DFT results

* (1 1 0) silver aluminium oxide surface (I-42d, No. 122), 5.2-Å-thick slab: r2SCAN electron affinity 4.14 eV
* (1 0 0) Be2Zn3SSe4 surface (I-4m2, No. 119), 3.8-Å-thick slab: r2SCAN+rVV10 electron affinity 2.65 eV
* NiSe (P63/m), (0001) surface, 3.7 Å film: GAM electron affinity 4.79 eV
* (1 0 0) ordered FrBr0.8I0.2 surface (Immm, No. 71), 7.9-Å-thick slab: r2SCAN electron affinity 1.51 eV
* (11-20) strontium monouranate surface (R-3m, No. 166), 5.8-Å-thick slab: r2SCAN electron affinity 2.91 eV
* cerium(IV) oxide, (111)-oriented slab, ≈9 Å thick, O → Se substitution at the outermost O sites: HISS electron affinity 6.31 eV
* CaSn2Te3 (P-3m1), (10-10) surface, 15.4 Å film: r2SCAN electron affinity 3.99 eV
* (0 1 0) GeSiN2O surface (Cc, No. 9), 11.3-Å-thick slab: LDA electron affinity 4.35 eV
* MoTlOI4 (C2), sheet, 2 layers: r2SCAN+rVV10 (remark: not the ground state) electron affinity 5.19 eV
* (1 0 0) Cs2VCl4Br2 surface (I4/mmm, No. 139), 11.0-Å-thick slab: HSE06 electron affinity 5.30 eV
* Cs5HF4 (I4/m), (110) surface, 13.4 Å film: optPBE-vdW electron affinity 1.46 eV
* La3NPBi (P21/m), (010) surface, 8.6 Å film: r2SCAN+SOC electron affinity 2.22 eV
* RuWO5 (Amm2), (110) surface, 4.0 Å film: PBEsol (remark: doubtful: a missing or small moment may come from starting with too little spin, or none) electron affinity 6.76 eV
* Pb3SSe2 (P21/m), (010) surface, 6.4 Å film: PBEsol electron affinity 4.02 eV
* (10-10) Al3As2Sb surface (P63mc, No. 186), 10.7-Å-thick slab: HSE12s electron affinity 3.73 eV
* (1 0 0) Ga2AlNP2 surface (I-4m2, No. 119), 5.5-Å-thick slab: PBEsol electron affinity 4.86 eV